compound	system	functional	remark	shortest N–Al bond length [Å]	longest N-Al bond distance [Å]	interatomic distance of the N-C bond (substrate to adsorbate) [Å]
bare AlN(101̄0) surface	surface N atom (bonded to 3 Al, and to C of the adsorbate; level with the adsorbate-free surface's top heavy atom; one of 2 alike) beside reacted hexafluoroacetylacetone (enol) (split into C5H2F5O2 (on Al and N) and F (on Al)), 1.08 nm⁻² coverage	r²SCAN+rVV10	other products may be lower	1.86	1.96	1.46